{"compound": "C1 La1 Si2 V2", "space_group": "P4/mmm", "method": "MS1", "DOS within ~0.4 eV of E_F [states/eV per atom]": 0.572}
{"compound": "Al5 As1 P1 Sb3", "space_group": "R3m", "system": "neutral point defect Vac_As, 40-atom cell, chemical potentials of the pure elements", "method": "r2SCAN", "formation energy [eV]": 4.20}
{"compound": "Sb2 Se2 Te1", "space_group": "R-3m", "system": "point defect Ni_Sb, 1/26 substitution", "method": "rVV10", "remark": "doubtful: the moment doesn't fit the electron count, so bands are partly filled on this k-mesh", "total magnetic moment per cell [μ_B]": 1.25, "highest spin magnetic moment among all atomic sites [μ_B]": 0.770}
{"compound": "Fe7Ga3 intermetallic", "space_group": "C2/m", "system": "(110) surface, d_slab = 10.5 Å", "method": "HSE06", "remark": "doubtful", "spin polarisation near the Fermi level [%]": -8.07}
{"compound": "Fe3CoPt2Ni6 intermetallic", "space_group": "Pm", "method": "r2SCAN", "ρ [g/cm³]": 11.35, "mean nearest-neighbour (NN) spacing [angstrom]": 2.508, "unit-cell edge length a [angstrom]": 5.160, "b-axis length [angstrom]": 3.543, "unit-cell parameter c [angstrom]": 8.140, "β (conventional cell) [deg]": 107.7}
{"compound": "BaGe6", "space_group": "P21/m", "system": "neutral Ge vacancy (site 2 of 3), 28-atom cell, Ba-rich", "method": "PBEsol", "formation energy [eV]": 0.33}
{"compound": "La2NiGa8 intermetallic", "space_group": "Cmmm", "system": "point defect Zn_Ga (site 2 of 3), 1/24 substitution", "method": "BEEF-vdW", "DOS within ~0.4 eV of E_F [states/eV per atom]": 0.424}
{"compound": "TaMnGe (tantalum manganese germanide)", "space_group": "P-62m", "system": "(10-10) surface, d_slab = 16.7 Å", "method": "PBEsol+DMFT", "highest long-lived on-site d-electron moment in the paramagnetic (PM) phase [μ_B]": 2.734, "instantaneous d-shell moment (maximum over sites) [μ_B]": 3.107}
{"compound": "ZnAg", "space_group": "Fd-3m", "method": "HSE06", "DOS within ~0.4 eV of E_F [states/eV per atom]": 0.229}
{"compound": "WCo2Pt", "space_group": "I-4m2", "system": "(100) surface, 9.1 Å film", "method": "r2SCAN+rVV10", "DOS within ~0.2 eV of E_F [states/eV per atom]": 0.783, "spin polarisation near the Fermi level [%]": -11.71, "highest spin magnetic moment among all atomic sites [μ_B]": 1.944}
{"compound": "Y2AsTe", "space_group": "C2/m", "method": "rMS-RPBEl", "DOS within ~0.4 eV of E_F [states/eV per atom]": 0.362}
{"compound": "HfTiBi intermetallic", "space_group": "Pnma", "system": "(010) surface, d_slab = 7.6 Å", "method": "HSE06", "DOS within ~0.2 eV of E_F [states/eV per atom]": 0.801}
{"compound": "Hf2S3Se", "space_group": "P21/m", "system": "sheet, 1 layer", "method": "LDA", "ionization potential [eV]": 6.18}
{"compound": "BaRu2O8 (barium ruthenium oxide)", "space_group": "C2/m", "system": "(110) surface, d_slab = 4.7 Å", "method": "PBEsol", "surface energy σ [J m⁻²]": 0.05}
{"compound": "MgAg2GeO4", "space_group": "I-4", "system": "(100) surface, 12.5 Å film", "method": "TM", "electron affinity [eV]": 5.48}
{"compound": "LaMn3Rh3P4 (lanthanum manganese rhodium phosphide)", "space_group": "P-6m2", "method": "PBEsol", "DOS within ~0.4 eV of E_F [states/eV per atom]": 0.658, "spin polarisation near the Fermi level [%]": -15.96, "highest spin magnetic moment among all atomic sites [μ_B]": 0.956}
{"compound": "Co2Ag2CuRu", "space_group": "C2/m", "method": "HSE06", "remark": "doubtful: it includes the strain energy of another functional's geometry", "mixing energy relative to CoAgCu and CoAgRu in the P2/m structure [meV per atom]": 36.81}
{"compound": "La2FePdO6", "space_group": "R-3", "system": "Pt substituting for Pd, 1 in 4", "method": "HSE06", "remark": "not the ground state; doubtful: the cells may differ in a second way, such as a distortion that only some of them made, so their differences needn't come from the stated change", "substitutional energy [eV]": -1.38}
{"compound": "Ni2AgSn", "space_group": "Ama2", "system": "(100) surface, 6.6 Å film", "method": "r2SCAN", "DOS within ~0.2 eV of E_F [states/eV per atom]": 0.662}
{"compound": "TaMn2Si (tantalum manganese silicide)", "space_group": "Fm-3m", "system": "neutral point defect Vac_Si, 32-atom cell, chemical potentials of the pure elements", "method": "r2SCAN", "formation energy [eV]": 4.42}
{"compound": "Cd2 O1 S1", "space_group": "Cmc2_1", "system": "(110) surface, d_slab = 3.5 Å", "method": "AM05", "electron affinity [eV]": 3.71}
{"compound": "Y8RuCu2 intermetallic", "space_group": "C2/m", "system": "(110) surface, d_slab = 9.6 Å", "method": "SG4", "WF [eV]": 2.90}
{"compound": "MnCo2Ga8", "space_group": "Cmmm", "system": "(110) surface, 6.4 Å film", "method": "r2SCAN", "remark": "doubtful", "WF [eV]": 4.30}
{"compound": "NiCuTe (nickel copper telluride)", "space_group": "F-43m", "system": "(110) surface, d_slab = 4.1 Å", "method": "PBEsol", "mean nearest-neighbour (NN) spacing [angstrom]": 2.361, "film thickness t from the outermost nuclear positions [angstrom]": 2.404, "shortest interatomic distance [angstrom]": 2.288}